DFT results

r2SCAN predicts that cubic Rh4GaLiO8 in F-43m (at T = 300 K) has a cubic force at classical thermal amplitudes (% of harmonic) of 15, a percentage of the inverse lifetime of heat-carrying phonons due to four-phonon collisions of 3 and a wave-like tunneling share of κL in percent of 0.00.

r2SCAN+rVV10 predicts that monoclinic SnBa2Te2S2 in P2_1/m (at T = 600 K) has a cutoff frequency for 50% of the phonon heat transport in 100 nm grains of 28 cm^-1 and a cutoff frequency for 90% of the phonon heat transport in 100 nm grains of 105 cm^-1.

r2SCAN gives trigonal GaKPH in P3m1 (at T = 600 K) a cubic force at classical thermal amplitudes (% of harmonic) of 30, a percentage of the inverse lifetime of heat-carrying phonons due to four-phonon collisions of 21 and a wave-like tunneling share of κL in percent of 8.

r2SCAN predicts that cubic MgS in F-43m has a mean coefficient of linear thermal expansion at 1000 K of 7.0 ppm/K and a mean coefficient of linear thermal expansion at 1300 K of 7.1 ppm/K.